compound, symmetry, method, vibrational free energy F_vib at T = 50 K [meV atom⁻¹], vibrational free energy F_vib at T = 100 K [meV atom⁻¹], vibrational free energy F_vib at T = 200 K [meV atom⁻¹], vibrational free energy F_vib at T = 298 K [meV atom⁻¹], vibrational free energy F_vib at T = 600 K [meV atom⁻¹], vibrational free energy F_vib at T = 1000 K [meV atom⁻¹]
Cr2MgF12, "P-1, No. 2", r2SCAN+U+rVV10, 63, 61, 49, 31, -64, -244
GaCsS2-mC16, -, r2SCAN+rVV10, 31, 24, 0.0, -34, -183, -438
MnSc2ZrS6, R3, r2SCAN, 38, 36, 21, -4, -123, -339
FeNi2AsO6, "R3, No. 146", r2SCAN+U, 72, 72, 65, 52, -22, -176
ordered CdTe0.25Se0.75, "P-43m, No. 215", r2SCAN+rVV10, 20, 12, -17, -57, -226, -509
Pd2La2O7, "Fd-3m, No. 227", r2SCAN, 62, 60, 51, 34, -56, -231
Mo5Ge3, "I4/mcm, No. 140", r2SCAN, 34, 32, 16, -11, -134, -358
AuPdTeO6, "C2/c, No. 15", r2SCAN, 68, 66, 57, 41, -45, -214